Calculated properties

With HSE06+SOC, we obtain for conduction-band electrons in cubic BaIrP (space group P2$_1$3) a thermoelectric power (TEP) at 900 K with doping of 1e+18 per cubic centimetre of 11 μV/K, a thermoelectric power (TEP) at 900 K with doping of 1e+19 per cubic centimetre of 11 μV/K, a thermoelectric power (TEP) at 900 K with doping of 1e+20 per cubic centimetre of 10 μV/K and a thermoelectric power (TEP) at 900 K with doping of 1e+21 per cubic centimetre of 3 μV/K.
With HSE06+SOC, we obtain for positive charge carriers (holes) in tetragonal B$_2$Ru$_5$Ta$_3$ (space group P4/mbm) a thermoelectric power (TEP) at 900 K with doping of 1e+18 per cubic centimetre of -10 μV/K, a thermoelectric power (TEP) at 900 K with doping of 1e+19 per cubic centimetre of -10 μV/K, a thermoelectric power (TEP) at 900 K with doping of 1e+20 per cubic centimetre of -10 μV/K and a thermoelectric power (TEP) at 900 K with doping of 1e+21 per cubic centimetre of -7 μV/K.
With r2SCAN+SOC, we obtain for conduction-band electrons in monoclinic F$_7$NbSn (space group P2$_1$/m) (remark: The electrons are so heavy that they may hop rather than move in bands, which the calculation assumes) a thermoelectric power (TEP) at 900 K with doping of 1e+18 per cubic centimetre of -857 μV/K, a thermoelectric power (TEP) at 900 K with doping of 1e+19 per cubic centimetre of -659 μV/K, a thermoelectric power (TEP) at 900 K with doping of 1e+20 per cubic centimetre of -460 μV/K and a thermoelectric power (TEP) at 900 K with doping of 1e+21 per cubic centimetre of -261 μV/K.
With r2SCAN+SOC, we obtain for conduction-band electrons in monoclinic AlGaO$_3$ a thermoelectric power (TEP) at 900 K with doping of 1e+18 per cubic centimetre of -503 μV/K, a thermoelectric power (TEP) at 900 K with doping of 1e+19 per cubic centimetre of -307 μV/K and a thermoelectric power (TEP) at 900 K with doping of 1e+20 per cubic centimetre of -132 μV/K.
With r2SCAN+SOC, we obtain for conduction-band electrons in tetragonal ordered GaSb$_{0.5}$P$_{0.5}$ (space group P$\bar{4}$m2) (remark: The undoped crystal's own electrons and holes change the coefficient by 10 μV/K or more up to 10¹⁸ per cm³ at 600 K and up to 10¹⁹ at 900 K, and the second set's often at heavier doping and lower temperature too. Those values hang on the gap, and on giving electrons and holes the same relaxation time. r2SCAN usually makes a gap too narrow. HSE06 gives these bands a gap of 0.68 eV) a thermoelectric power (TEP) at 900 K with doping of 1e+18 per cubic centimetre of -182 μV/K, a thermoelectric power (TEP) at 900 K with doping of 1e+19 per cubic centimetre of -300 μV/K and a thermoelectric power (TEP) at 900 K with doping of 1e+20 per cubic centimetre of -169 μV/K.
Calculations on conduction-band electrons in monoclinic C$_3$KN$_3$O$_4$ (space group C2/m) with HSE06+SOC yield a thermoelectric power (TEP) at 900 K with doping of 1e+18 per cubic centimetre of -704 μV/K, a thermoelectric power (TEP) at 900 K with doping of 1e+19 per cubic centimetre of -506 μV/K, a thermoelectric power (TEP) at 900 K with doping of 1e+20 per cubic centimetre of -309 μV/K and a thermoelectric power (TEP) at 900 K with doping of 1e+21 per cubic centimetre of -119 μV/K.
Calculations on conduction-band electrons in monoclinic F$_2$O$_2$Sr$_2$ (space group C2/m) with HSE06+SOC yield a thermoelectric power (TEP) at 900 K with doping of 1e+18 per cubic centimetre of -755 μV/K, a thermoelectric power (TEP) at 900 K with doping of 1e+19 per cubic centimetre of -556 μV/K, a thermoelectric power (TEP) at 900 K with doping of 1e+20 per cubic centimetre of -360 μV/K and a thermoelectric power (TEP) at 900 K with doping of 1e+21 per cubic centimetre of -173 μV/K.
With r2SCAN+SOC, we obtain for conduction-band electrons in rhombohedral As$_3$Cd$_4$Rb (space group R$\bar{3}$m) (remark: The undoped crystal's own electrons and holes change the coefficient by 10 μV/K or more up to 10¹⁹ per cm³ at 300 K, up to 10¹⁹ at 600 K and up to 10¹⁹ at 900 K, and the second set's often at heavier doping and lower temperature too. Those values hang on the gap, and on giving electrons and holes the same relaxation time. r2SCAN usually makes a gap too narrow) a thermoelectric power (TEP) at 900 K with doping of 1e+18 per cubic centimetre of -70 μV/K, a thermoelectric power (TEP) at 900 K with doping of 1e+19 per cubic centimetre of -78 μV/K and a thermoelectric power (TEP) at 900 K with doping of 1e+20 per cubic centimetre of -80 μV/K.
Calculations on conduction-band electrons in orthorhombic BaCINO (space group Pnma) with r2SCAN+SOC yield a thermoelectric power (TEP) at 900 K with doping of 1e+18 per cubic centimetre of -675 μV/K, a thermoelectric power (TEP) at 900 K with doping of 1e+19 per cubic centimetre of -478 μV/K, a thermoelectric power (TEP) at 900 K with doping of 1e+20 per cubic centimetre of -288 μV/K and a thermoelectric power (TEP) at 900 K with doping of 1e+21 per cubic centimetre of -137 μV/K.
With HSE06+SOC, we obtain for electrons in Ge2ON2 (space group Cmc21) a thermoelectric power (TEP) at 900 K with doping of 1e+18 per cubic centimetre of -494 μV/K, a thermoelectric power (TEP) at 900 K with doping of 1e+19 per cubic centimetre of -299 μV/K and a thermoelectric power (TEP) at 900 K with doping of 1e+20 per cubic centimetre of -126 μV/K.
Calculations on positive charge carriers (holes) in monoclinic CdCu$_2$S$_3$SiTe (space group Cm) with HSE06+SOC yield a thermoelectric power (TEP) at 900 K with doping of 1e+18 per cubic centimetre of 733 μV/K, a thermoelectric power (TEP) at 900 K with doping of 1e+19 per cubic centimetre of 535 μV/K, a thermoelectric power (TEP) at 900 K with doping of 1e+20 per cubic centimetre of 338 μV/K and a thermoelectric power (TEP) at 900 K with doping of 1e+21 per cubic centimetre of 153 μV/K.
With HSE06+SOC, we obtain for conduction-band electrons in rhombohedral AlAsCdSe (space group R3m) a thermoelectric power (TEP) at 900 K with doping of 1e+18 per cubic centimetre of -374 μV/K, a thermoelectric power (TEP) at 900 K with doping of 1e+19 per cubic centimetre of -189 μV/K and a thermoelectric power (TEP) at 900 K with doping of 1e+20 per cubic centimetre of -74 μV/K.
Calculations on holes in Ba2CdB6O12 (space group R-3) with HSE06+SOC yield a thermoelectric power (TEP) at 900 K with doping of 1e+18 per cubic centimetre of 805 μV/K, a thermoelectric power (TEP) at 900 K with doping of 1e+19 per cubic centimetre of 607 μV/K, a thermoelectric power (TEP) at 900 K with doping of 1e+20 per cubic centimetre of 408 μV/K and a thermoelectric power (TEP) at 900 K with doping of 1e+21 per cubic centimetre of 209 μV/K.
With r2SCAN+SOC, we obtain for holes in CuAu2InO6 (space group C2/c) (remark: The undoped crystal's own electrons and holes change the coefficient by 10 μV/K or more up to 10¹⁹ per cm³ at 600 K and up to 10²⁰ at 900 K, and the second set's often at heavier doping and lower temperature too. Those values, of which some even have their sign reversed, hang on the gap, and on giving electrons and holes the same relaxation time. r2SCAN usually makes a gap too narrow. HSE06 gives these bands a gap of 1.81 eV; The holes are so heavy that they may hop rather than move in bands, which the calculation assumes) a thermoelectric power (TEP) at 900 K with doping of 1e+18 per cubic centimetre of -144 μV/K, a thermoelectric power (TEP) at 900 K with doping of 1e+19 per cubic centimetre of -31 μV/K, a thermoelectric power (TEP) at 900 K with doping of 1e+20 per cubic centimetre of 374 μV/K and a thermoelectric power (TEP) at 900 K with doping of 1e+21 per cubic centimetre of 236 μV/K.
Calculations on electrons in Ge2SiS4 (space group P21/c) with r2SCAN+SOC yield a thermoelectric power (TEP) at 900 K with doping of 1e+18 per cubic centimetre of -746 μV/K, a thermoelectric power (TEP) at 900 K with doping of 1e+19 per cubic centimetre of -547 μV/K, a thermoelectric power (TEP) at 900 K with doping of 1e+20 per cubic centimetre of -350 μV/K and a thermoelectric power (TEP) at 900 K with doping of 1e+21 per cubic centimetre of -155 μV/K.
Calculations on conduction-band electrons in orthorhombic Hf$_2$N$_4$SrZn (space group Cmcm) with r2SCAN+SOC (remark: The undoped crystal's own electrons and holes change the coefficient by 10 μV/K or more up to 10¹⁸ per cm³ at 900 K, and the second set's often at heavier doping and lower temperature too. Those values hang on the gap, and on giving electrons and holes the same relaxation time. r2SCAN usually makes a gap too narrow. HSE06 gives these bands a gap of 1.57 eV) yield a thermoelectric power (TEP) at 900 K with doping of 1e+18 per cubic centimetre of -549 μV/K, a thermoelectric power (TEP) at 900 K with doping of 1e+19 per cubic centimetre of -393 μV/K, a thermoelectric power (TEP) at 900 K with doping of 1e+20 per cubic centimetre of -205 μV/K and a thermoelectric power (TEP) at 900 K with doping of 1e+21 per cubic centimetre of -69 μV/K.
With HSE06+SOC, we obtain for conduction-band electrons in hexagonal ordered WSe$_{0.5}$S$_{1.5}$ (space group P$\bar{6}$m2) a thermoelectric power (TEP) at 900 K with doping of 1e+18 per cubic centimetre of -678 μV/K, a thermoelectric power (TEP) at 900 K with doping of 1e+19 per cubic centimetre of -488 μV/K, a thermoelectric power (TEP) at 900 K with doping of 1e+20 per cubic centimetre of -294 μV/K and a thermoelectric power (TEP) at 900 K with doping of 1e+21 per cubic centimetre of -128 μV/K.
With r2SCAN+SOC, we obtain for holes in MgNb2O6 (space group Pbcn) a thermoelectric power (TEP) at 900 K with doping of 1e+18 per cubic centimetre of 854 μV/K, a thermoelectric power (TEP) at 900 K with doping of 1e+19 per cubic centimetre of 656 μV/K, a thermoelectric power (TEP) at 900 K with doping of 1e+20 per cubic centimetre of 458 μV/K and a thermoelectric power (TEP) at 900 K with doping of 1e+21 per cubic centimetre of 260 μV/K.
Calculations on electrons in Zn3InGaO6 (space group R3m) with r2SCAN+SOC yield a thermoelectric power (TEP) at 900 K with doping of 1e+18 per cubic centimetre of -448 μV/K, a thermoelectric power (TEP) at 900 K with doping of 1e+19 per cubic centimetre of -255 μV/K and a thermoelectric power (TEP) at 900 K with doping of 1e+20 per cubic centimetre of -97 μV/K.
Calculations on conduction-band electrons in monoclinic ordered RuAs$_{1.5}$P$_{0.5}$ (space group Pm) with r2SCAN+SOC (remark: The undoped crystal's own electrons and holes change the coefficient by 10 μV/K or more up to 10¹⁹ per cm³ at 600 K and up to 10²⁰ at 900 K, and the second set's often at heavier doping and lower temperature too. Those values, of which some even have their sign reversed, hang on the gap, and on giving electrons and holes the same relaxation time. r2SCAN usually makes a gap too narrow. HSE06 gives these bands a gap of 0.84 eV) yield a thermoelectric power (TEP) at 900 K with doping of 1e+18 per cubic centimetre of 12 μV/K, a thermoelectric power (TEP) at 900 K with doping of 1e+19 per cubic centimetre of -154 μV/K, a thermoelectric power (TEP) at 900 K with doping of 1e+20 per cubic centimetre of -289 μV/K and a thermoelectric power (TEP) at 900 K with doping of 1e+21 per cubic centimetre of -139 μV/K.
Calculations on electrons in Mg4ZnSe5 (space group R3m) with r2SCAN+SOC yield a thermoelectric power (TEP) at 900 K with doping of 1e+18 per cubic centimetre of -444 μV/K, a thermoelectric power (TEP) at 900 K with doping of 1e+19 per cubic centimetre of -251 μV/K and a thermoelectric power (TEP) at 900 K with doping of 1e+20 per cubic centimetre of -84 μV/K.
With HSE06+SOC, we obtain for positive charge carriers (holes) in monoclinic BaN$_3$W (space group C2/m) a thermoelectric power (TEP) at 900 K with doping of 1e+18 per cubic centimetre of 823 μV/K, a thermoelectric power (TEP) at 900 K with doping of 1e+19 per cubic centimetre of 624 μV/K, a thermoelectric power (TEP) at 900 K with doping of 1e+20 per cubic centimetre of 426 μV/K and a thermoelectric power (TEP) at 900 K with doping of 1e+21 per cubic centimetre of 228 μV/K.
Calculations on electrons in ThZr2F12 (space group C2/m) with HSE06+SOC yield a thermoelectric power (TEP) at 900 K with doping of 1e+18 per cubic centimetre of -744 μV/K, a thermoelectric power (TEP) at 900 K with doping of 1e+19 per cubic centimetre of -546 μV/K, a thermoelectric power (TEP) at 900 K with doping of 1e+20 per cubic centimetre of -347 μV/K and a thermoelectric power (TEP) at 900 K with doping of 1e+21 per cubic centimetre of -150 μV/K.
With HSE06+SOC, we obtain for electrons in VP2 (space group C2/m) a thermoelectric power (TEP) at 900 K with doping of 1e+18 per cubic centimetre of -16 μV/K, a thermoelectric power (TEP) at 900 K with doping of 1e+19 per cubic centimetre of -18 μV/K, a thermoelectric power (TEP) at 900 K with doping of 1e+20 per cubic centimetre of -28 μV/K and a thermoelectric power (TEP) at 900 K with doping of 1e+21 per cubic centimetre of -62 μV/K.
With r2SCAN+SOC, we obtain for positive charge carriers (holes) in hexagonal Ba$_2$H$_3$NO$_6$ (space group P$\bar{6}$2m) a thermoelectric power (TEP) at 900 K with doping of 1e+18 per cubic centimetre of 831 μV/K, a thermoelectric power (TEP) at 900 K with doping of 1e+19 per cubic centimetre of 633 μV/K, a thermoelectric power (TEP) at 900 K with doping of 1e+20 per cubic centimetre of 436 μV/K and a thermoelectric power (TEP) at 900 K with doping of 1e+21 per cubic centimetre of 249 μV/K.
With HSE06+SOC, we obtain for electrons in Ca3AsP (space group P21/c) a thermoelectric power (TEP) at 900 K with doping of 1e+18 per cubic centimetre of -633 μV/K, a thermoelectric power (TEP) at 900 K with doping of 1e+19 per cubic centimetre of -437 μV/K, a thermoelectric power (TEP) at 900 K with doping of 1e+20 per cubic centimetre of -258 μV/K and a thermoelectric power (TEP) at 900 K with doping of 1e+21 per cubic centimetre of -122 μV/K.
Calculations on positive charge carriers (holes) in orthorhombic Ge$_2$IrY (space group Immm) with HSE06+SOC yield a thermoelectric power (TEP) at 900 K with doping of 1e+18 per cubic centimetre of -12 μV/K, a thermoelectric power (TEP) at 900 K with doping of 1e+19 per cubic centimetre of -12 μV/K, a thermoelectric power (TEP) at 900 K with doping of 1e+20 per cubic centimetre of -12 μV/K and a thermoelectric power (TEP) at 900 K with doping of 1e+21 per cubic centimetre of -10 μV/K.
With HSE06+SOC, we obtain for holes in MgCd4S5 (space group I-4) a thermoelectric power (TEP) at 900 K with doping of 1e+18 per cubic centimetre of 754 μV/K, a thermoelectric power (TEP) at 900 K with doping of 1e+19 per cubic centimetre of 556 μV/K, a thermoelectric power (TEP) at 900 K with doping of 1e+20 per cubic centimetre of 359 μV/K and a thermoelectric power (TEP) at 900 K with doping of 1e+21 per cubic centimetre of 171 μV/K.
Calculations on positive charge carriers (holes) in monoclinic BiCaLaO$_6$Sr (space group Pc) with r2SCAN+SOC (remark: The holes are so heavy that they may hop rather than move in bands, which the calculation assumes) yield a thermoelectric power (TEP) at 900 K with doping of 1e+18 per cubic centimetre of 854 μV/K, a thermoelectric power (TEP) at 900 K with doping of 1e+19 per cubic centimetre of 656 μV/K, a thermoelectric power (TEP) at 900 K with doping of 1e+20 per cubic centimetre of 457 μV/K and a thermoelectric power (TEP) at 900 K with doping of 1e+21 per cubic centimetre of 259 μV/K.
With r2SCAN+SOC, we obtain for conduction-band electrons in orthorhombic MgN$_2$Si a thermoelectric power (TEP) at 900 K with doping of 1e+18 per cubic centimetre of -507 μV/K, a thermoelectric power (TEP) at 900 K with doping of 1e+19 per cubic centimetre of -312 μV/K and a thermoelectric power (TEP) at 900 K with doping of 1e+20 per cubic centimetre of -135 μV/K.
With HSE06+SOC, we obtain for positive charge carriers (holes) in trigonal Ba$_3$Cu$_2$Mg$_2$P$_4$ (space group P$\bar{3}$m1) a thermoelectric power (TEP) at 900 K with doping of 1e+18 per cubic centimetre of 260 μV/K, a thermoelectric power (TEP) at 900 K with doping of 1e+19 per cubic centimetre of 363 μV/K, a thermoelectric power (TEP) at 900 K with doping of 1e+20 per cubic centimetre of 184 μV/K and a thermoelectric power (TEP) at 900 K with doping of 1e+21 per cubic centimetre of 67 μV/K.
With r2SCAN+SOC, we obtain for positive charge carriers (holes) in trigonal BaLiO$_4$P (space group P31c) a thermoelectric power (TEP) at 900 K with doping of 1e+18 per cubic centimetre of 829 μV/K, a thermoelectric power (TEP) at 900 K with doping of 1e+19 per cubic centimetre of 630 μV/K, a thermoelectric power (TEP) at 900 K with doping of 1e+20 per cubic centimetre of 432 μV/K and a thermoelectric power (TEP) at 900 K with doping of 1e+21 per cubic centimetre of 237 μV/K.